Computed values

crystal; case; functional; remark; ¹⁷⁷Hf isotropic hyperfine parameter a_iso [MHz]; dipolar ¹⁷⁷Hf hyperfine coupling constant T (A∥ = a_iso + 2T) [MHz]
m-HfO2; point defect Be_Hf, charge -1, spin 1/2, about C1 symmetry, nucleus: Hf with 7 O at 2.02 to 2.25 Å, 4.23 Å from the atom with the most spin; HSE06; "this charge is never the stable one; the isotropic part lacks core polarization"; 30.3; 4.96